Simulation summary

Y₃Th₂Sn₃ [#193], (10-12) facet
functional: r²SCAN
surface energy: 1.04 J/m²